Computed values

According to DFT (r2SCAN), a (110) slab of half-Heusler ScNiSb (6.4 Å thin film) has an E_vac − EF of 3.95 eV. At the PET-OMat-S (machine-learned potential) level, Al2C (P-3m1) shows a formation energy of -0.03 eV/atom. At the HSE12s level, the (010) surface of Nb3WMo6 (P21/m) (6.7 Å film) shows a calculated E_gap of 0.00 eV. According to DFT-PBEsol, substitutional B on the C site in Ni₃AuC (Pm3̄m) (1 of 7 replaced) has a substitution energy E_sub of -0.41 eV. According to DFT (r2SCAN), Sn substituting for Si in Ti2CSi (P63/mmc) (1 in 8) has a D(E) averaged from about 0.4 eV below to about 0.4 eV above EF of 0.372 states/eV per atom. At the N12 level, substitutional In on the Al site in A15 V₃Al (12.5% In doping) shows a D(E) averaged from about 0.4 eV below to about 0.4 eV above EF of 1.456 states/eV per atom. At the DFT-PBEsol level, substitutional Cu on the Ti site in CsCl-type TiRu (25% Cu doping) shows a D(E) averaged from about 0.4 eV below to about 0.4 eV above EF of 0.690 states/eV per atom. At the hybrid DFT (HSE06) level, a thin (110)-oriented layer of Sr₂Cu (thickness t ≈ 8 Å) shows an E_vac − EF of 2.52 eV. At the DFT (r2SCAN) level, Mg2CdZnO4 (Cmmm) (remark: doubtful: it includes the strain energy of another functional's geometry) shows a mixing energy relative to Cd₃ZnO₄ and Mg₃ZnO₄ in the Cmmm structure of 57.66 meV atom⁻¹. At the WC level, the (100) surface of SnGe4Si (I-4m2) (6.1 Å film, hydrogen-capped) shows a valence band maximum below the vacuum level of 4.33 eV. According to DFT (r2SCAN), SrMgGa₄ (P6/mmm) has a volume per atom of 21.3 A^3/atom. According to DFT (r2SCAN), neutral Ga on the Se site in TlSe-type InGaSe₂ (supercell of 32 atoms) has an average displacement of first-nearest-neighbor atoms away from the defect site of -0.052 Å and a maximum host-atom displacement of 0.359 Å.